{"formula": "CaAg2In5", "sg": "Immm", "xc": "r2SCAN", "cell volume per atom [Å³/atom]": 24.4}
{"formula": "Al3MgY5", "sg": "P63/mcm", "xc": "r2SCAN", "product of resistivity and electron mean free path along the least favourable axis [×10⁻¹⁶ Ω m²]": 35.4}
{"formula": "IrRuSnO6", "sg": "P42nm", "case": "Sn-119 Mossbauer data", "xc": "r2SCAN", "Sn isomer shift δ (vs. CaSnO3 or SnO2) [mm/s]": 0.32, "QS(Sn) [mm/s]": -0.75, "electric field gradient (EFG) Vzz at tin nuclei [×10²¹ V/m²]": 9.10, "η of the EFG at Sn": 0.02}
{"formula": "VFe2Pd8", "sg": "C2/m", "xc": "r2SCAN", "⟨V_Bader⟩(V) [Å3]": 10.2, "⟨V_Bader⟩(Fe) [Å3]": 10.7, "⟨V_Bader⟩(Pd) [Å3]": 15.9}